Calculated properties

According to DFT (PBEsol), monoclinic YNiIn (C2/m, monoclinic) has a V/N of 20.1 Å³ per atom.
At the MGGAC level, rhombohedral Zr2AuGa3 (R-3m, rhombohedral) (+2.4% biaxial strain in the (11-20) plane, other dimensions held) shows a N(E) within ~0.2 eV of E_F of 0.515 states/eV per atom.